{"formula": "tetragonal Ba15PbCu32O32", "sg": "I-4m2", "case": "(1 0 1) face", "xc": "DFT (r2SCAN)", "surface formation energy [J/m2]": 0.80}